Computed values

[EV93] Au₂CdGeSe₂Te₂ (Fmm2, no. 42), cell parameters taken from Ag₂CdGeSe₂Te₂: density of states within about 0.2 eV of the Fermi level = 0.067 states/eV per atom
[MS1] PbSiC (P-3m1, no. 164): formation energy = 0.85 eV per atom
[HISS] GeSi₅C₆ (Pmm2, no. 25): computed band gap = 2.63 eV
[HSE06] Cu₃Ag₃Al₂ (P-62m, no. 189), cell parameters taken from Au₃Ag₃Al₂: density of states within about 0.2 eV of the Fermi level = 0.223 states/eV per atom
[PET-MAD-S 1.6 (machine-learned potential)] GaAuBi₂ (R3m, no. 160), pressure: 6 GPa (remark: without LO-TO splitting): highest zone-center phonon frequency = 207 cm⁻¹
[r²SCAN+D3(BJ)] LuHAt₂ (P6₃/mmc, no. 194): formation energy = -1.26 eV per atom
[PBEsol] SrCd2P2 (P-3m1) (remark: doubtful): static dielectric constant = 21.3
[HSE06] SrMg₂P₂O₈ (P-3, no. 147): computed band gap = 6.71 eV
[optB88-vdW] In₆AlP₇ (R3m, no. 160): computed band gap = 0.68 eV
[r²SCAN+rVV10] KLi₂VO₄ (I-42m, no. 121): formation energy = -2.48 eV per atom
[PBEsol+DMFT] InMnSn (P4/nmm): computed band gap = 0.00 eV
[PET-OMAD-S (machine-learned potential)] ordered In₀.₅Al₁.₅Ru (P4/mmm, no. 123) (remark: doubtful: it relaxed to a cell whose proportions differ from the given one's by over 8%): elastic constant C44 = 12.48 GPa, Poisson's ratio (Hill average) = 0.343, longitudinal speed of sound in a polycrystal = 4.556 km/s, transverse speed of sound in a polycrystal = 2.225 km/s, elastic Debye temperature = 298.8 K
[PBEsol] MgPtCuSn (F-43m) (remark: without LO-TO splitting): highest zone-center phonon frequency = 253 cm⁻¹
[HSE06] Cs₂TiBr₅I (I4mm, no. 107): computed band gap = 2.34 eV
[MACE-MPA-0 (machine-learned potential)] Lu₂Sc₃AgSe₈ (R3m, no. 160): volume = 26.9 Å³ per atom
[PBEsol] HfCu4Au (F-43m): density of states within about 0.2 eV of the Fermi level = 0.526 states/eV per atom, shear modulus (Hill average) = 78.64 GPa, Young's modulus (Hill average) = 205.6 GPa, elastic constant C11 = 271.4 GPa, elastic constant C12 = 130.8 GPa, elastic constant C44 = 84.77 GPa
[MACE-MPA-0+D3(BJ) (machine-learned potential)] YPSe₄ (P-1, no. 2): shear modulus (Hill average) = 10.87 GPa, Young's modulus (Hill average) = 27.98 GPa, Poisson's ratio (Hill average) = 0.287
[HSE06] Na2In2OSe3 (C2), on the lattice of Na2Ga2OSe3: computed band gap = 2.34 eV
[revTPSS] SnB₂TiO₆ (R-3, no. 148): formation energy = -2.31 eV per atom
[LDA] ScInAlN3 (P3m1), at 8 GPa: volume = 10.1 Å³ per atom
[r²SCAN] Sn₇C₃ (Imm2, no. 44): lowest optical phonon at the zone centre (negative if imaginary) = 24.05 cm⁻¹
[PET-MAD-S 1.6 (machine-learned potential)] lithium hexafluorogermanate (P-31m, no. 162): formation energy = -2.97 eV per atom
[PET-MAD-S 1.6 (machine-learned potential)] InGa5P3Sb3 (P3m1), -3% biaxial strain in the (11-20) plane, other dimensions held: energy relative to the unstrained cell = 22.20 meV/atom, mean in-plane stress, positive in tension = -4.986 GPa
[DD-RSH-CAM] Sn₂CN₄ (Aea2, no. 41), +2.4% strain along [001], no Poisson relaxation: computed smallest direct gap = 3.798 eV
[HSE06+D3(BJ)] MoWReS₅Te (Cm, no. 8): computed band gap = 0.00 eV
[PET-MAD-S 1.6 (machine-learned potential)] Mg2HgZnS4 (P-4m2): shear modulus (Hill average) = 21.40 GPa, Young's modulus (Hill average) = 57.49 GPa, elastic constant C11 = 96.25 GPa, elastic constant C12 = 33.67 GPa, elastic constant C13 = 53.21 GPa, elastic constant C33 = 78.07 GPa
[r²SCAN+D3(BJ)] CsBC (P63/mmc): formation energy = 0.70 eV per atom
[HSE06] Ni₄PtAl₅ (P4/mmm, no. 123): density of states within about 0.2 eV of the Fermi level = 0.299 states/eV per atom
[optPBE-vdW] Cd₂MnI₂Cl₄ (C2/m, no. 12): mean electron effective mass = 0.59 electron masses
[WC] CaLaAsSe (R3m, no. 160): mean electron effective mass = 0.33 electron masses
[r²SCAN+D3(BJ)] Li2MgZnH6 (R3) (remark: doubtful: the cell and its end members may not have kept one structure): energy of mixing from LiMgH3 and LiZnH3 in the R3c structure = 14.87 meV/atom
[r²SCAN] Sr2Sb2O7 (Imma), -0.8% biaxial strain in the (001) plane (remark: without LO-TO splitting): highest zone-center phonon frequency = 790 cm⁻¹